{"compound": "corundum (aluminum oxide)", "system": "Hf_{Al}, q = -1, defect density 1×10²⁰ cm⁻³, without phonon-carrier scattering", "method": "HSE06 (partly with r2SCAN force constants) + T-matrix and Boltzmann transport", "remark": "the same calculation in r2SCAN missed its lab check on dopants that give free carriers; the defect's scattering is probably a little low", "mean phonon scattering rate at 2 THz due solely to defect-induced IFC changes [ns⁻¹]": 1.7, "mean phonon scattering rate at 3 THz due solely to defect-induced IFC changes [ns⁻¹]": 10, "mean phonon scattering rate at 4 THz due solely to defect-induced IFC changes [ns⁻¹]": 40, "mean phonon scattering rate at 6 THz due solely to defect-induced IFC changes [ns⁻¹]": 250, "mean phonon scattering rate at 8 THz due solely to defect-induced IFC changes [ns⁻¹]": 170, "mean phonon scattering rate at 12 THz due solely to defect-induced IFC changes [ns⁻¹]": 200}
{"compound": "beta-gallium(III) oxide", "system": "Ir_{Ga}, Ga(oct) site, charge state 0, [defect] = 1 × 10²⁰ cm⁻³", "method": "HSE06 (partly with r2SCAN force constants) + T-matrix and Boltzmann transport", "remark": "the same calculation in r2SCAN missed its lab check", "mean phonon scattering rate at 1.5 THz due solely to defect-induced IFC changes [ns⁻¹]": 0.55, "mean phonon scattering rate at 2 THz due solely to defect-induced IFC changes [ns⁻¹]": 2.0, "mean phonon scattering rate at 3 THz due solely to defect-induced IFC changes [ns⁻¹]": 6.3, "mean phonon scattering rate at 4 THz due solely to defect-induced IFC changes [ns⁻¹]": 27, "mean phonon scattering rate at 6 THz due solely to defect-induced IFC changes [ns⁻¹]": 49}
{"compound": "zinc selenide", "system": "C_{Zn}, neutral charge state, defect density 1×10²⁰ cm⁻³", "method": "PBEsol (partly with r2SCAN force constants) + T-matrix and Boltzmann transport", "remark": "the same calculation in r2SCAN missed its lab check; from a small supercell, whose images affect the defect strongly", "mean phonon scattering rate at 0.5 THz due solely to defect-induced IFC changes [ns⁻¹]": 0.41, "mean phonon scattering rate at 1 THz due solely to defect-induced IFC changes [ns⁻¹]": 14, "mean phonon scattering rate at 1.5 THz due solely to defect-induced IFC changes [ns⁻¹]": 73, "mean phonon scattering rate at 2 THz due solely to defect-induced IFC changes [ns⁻¹]": 33, "mean phonon scattering rate at 3 THz due solely to defect-induced IFC changes [ns⁻¹]": 19}
{"compound": "zinc oxide", "system": "Co_{Zn}, charge state +1, 4 unpaired electrons, free-carrier scattering neglected, defect concentration 1 × 10²⁰ cm⁻³", "method": "HSE06 (partly with r2SCAN force constants) + T-matrix and Boltzmann transport", "remark": "the same calculation in r2SCAN missed its lab check on dopants that give free carriers; the defect's scattering is probably a little low; leaves out scattering by the defect's spin or reorientation; the change in the bonds probably reaches beyond the atoms calculated; the longest shear waves are probably too slow", "mean phonon scattering rate at 0.5 THz due solely to defect-induced IFC changes [ns⁻¹]": 0.0075, "mean phonon scattering rate at 1 THz due solely to defect-induced IFC changes [ns⁻¹]": 0.092}
{"compound": "indium gallium zinc oxide", "space_group": "R3m", "system": "Nb_{In}, ordered approximant, net defect charge +2 e, 1×10²⁶ defects/m³, e-ph scattering omitted", "method": "PBEsol (partly with r2SCAN force constants) + T-matrix and Boltzmann transport", "remark": "the same calculation in r2SCAN missed its lab check on dopants that give free carriers; the defect's scattering is probably a little low; the change in the bonds probably reaches beyond the atoms calculated; the real, disordered material conducts heat much less well", "mean phonon scattering rate at 1 THz due solely to defect-induced IFC changes [ns⁻¹]": 0.51, "mean phonon scattering rate at 1.5 THz due solely to defect-induced IFC changes [ns⁻¹]": 4.4, "mean phonon scattering rate at 2 THz due solely to defect-induced IFC changes [ns⁻¹]": 47}
{"compound": "bixbyite indium(III) oxide", "space_group": "Ia-3", "system": "Ru_{In}, S6 In site, charge state +2, 3 unpaired electrons, phonon scattering by free carriers neglected, 1e20 cm⁻³ defects", "method": "HSE06 (partly with r2SCAN force constants) + T-matrix and Boltzmann transport", "remark": "the same calculation in r2SCAN missed its lab check on dopants that give free carriers; the defect's scattering is probably a little low; leaves out scattering by the defect's spin or reorientation; the change in the bonds probably reaches beyond the atoms calculated", "mean phonon scattering rate at 0.5 THz due solely to defect-induced IFC changes [ns⁻¹]": 0.017, "mean phonon scattering rate at 1 THz due solely to defect-induced IFC changes [ns⁻¹]": 0.25, "mean phonon scattering rate at 1.5 THz due solely to defect-induced IFC changes [ns⁻¹]": 1.4, "mean phonon scattering rate at 2 THz due solely to defect-induced IFC changes [ns⁻¹]": 5.4, "mean phonon scattering rate at 3 THz due solely to defect-induced IFC changes [ns⁻¹]": 48, "mean phonon scattering rate at 4 THz due solely to defect-induced IFC changes [ns⁻¹]": 78}